When the reaction Mo(CH2CHCH2)Cp(CO)* → MoCp(CO)* + CH2CHCH2* on Mo(321) is calculated with r2SCAN+rVV10//rev-vdW-DF2 (remark: this method puts whole depositions too far uphill), the ΔrE for separately adsorbed species is -0.68 eV.

We ran r2SCAN+rVV10//rev-vdW-DF2 on the surface dissociation step SiHSiH(ad) → 2 SiH(ad) on ruthenium(10-15) (remark: not checked against measurements; an adsorbate has partly split) and found that its ΔrE for separately adsorbed species is -0.21 eV.